Simulation summary

Compound & Symmetry & Method & Theoretical E_g [eV] \\
\hline
Ti3Zn2Ga & P-3m1 & HSE06 hybrid DFT & 0.00 \\